Crystal & Theory & Enthalpy of reaction at 298 K [kJ mol⁻¹] & Reaction Gibbs energy Δ$_{r}$G at 100 °C and 1 bar [kJ mol⁻¹] & Reaction Gibbs energy Δ$_{r}$G at 200 °C and 1 bar [kJ mol⁻¹] & Reaction Gibbs energy Δ$_{r}$G at 300 °C and 1 bar [kJ mol⁻¹] & Reaction Gibbs energy Δ$_{r}$G at 400 °C and 1 bar [kJ mol⁻¹] \\
\hline
gas-phase protolysis Si(CH3)3(N(CH3)2) + HCOOH → Si(CH3)3(OCHO) + HN(CH3)2 & ωB97M-V//ωB97X-D3(BJ) & -50.7 & -51.1 & -51.3 & -51.6 & -51.8 \\